With DD-r²SCANH, we obtain for tetragonal lithium hydroxide (LiOH) [P4/nmm, tetragonal] a difference between the lowest direct and fundamental band gaps (E_dir − E_g) in DD-r2SCANH of 0.00 eV.

Calculations on rhombohedral KHf3P4 [R-3m, rhombohedral] with PBEsol yield a room-temperature resistivity of 70.8 μΩ·cm.

With G₀W₀@r²SCAN (with r²SCAN's spin-orbit coupling added), we obtain for monoclinic Tl2(OH)Br [P21/m, monoclinic] a calculated E_g^dir (G0W0+SOC) of 3.16 eV and a calculated energy difference between the lowest direct and fundamental quasiparticle gaps (G₀W₀ including spin–orbit coupling) of 0.25 eV.

Calculations on tetragonal CsNaHfO3 [I4mm, tetragonal] with r²SCAN, of the electrons alone, at long wavelengths yield an optical index n of 1.851 and a double refraction of 0.056.

With r2SCAN, we obtain for LiMgPdAl [F-43m] an average volume per atom of 15.2 Å³/atom.

With r2SCAN, we obtain for YCdPb [P-62m] a mass per unit volume of 8.49 g/cm^3, a ΔE vs. competing phases of 109 meV/atom, a crystal binding energy relative to isolated atoms of 3.06 eV/atom and a DOS at the Fermi level of 0.79 per eV per atom.

Calculations on tetragonal scandium nickel borocarbide (ScNi2B2C) [I4/mmm, tetragonal] with r2SCAN yield a formation energy from the elements of -0.54 eV/atom.

Calculations on beta-antimony tribromide with HSE06 yield a calculated smallest direct gap of 3.95 eV.